RPBE//rev-vdW-DF2 gives atomic N adsorbed on Mo(110) precovered with 1.1 PhMe per nm² (lateral cell area: 1.75 nm²) (remark: the same calculation in rev-vdW-DF2 missed its lab check on clean surfaces; the clean surface's cell may differ in width) a shift in adsorption energy vs. the clean surface (positive if weaker) of 0.01 eV.
rev-vdW-DF2 gives adsorbed RhCl(CO)2 on Rh(211) with preadsorbed B at 10.3 atoms/nm² (lateral cell area: 1.07 nm²) (remark: this method missed its lab check on clean surfaces; it may split as it lands; an adsorbed state may be short-lived) a shift in adsorption energy vs. the clean surface (positive if weaker) of 0.34 eV.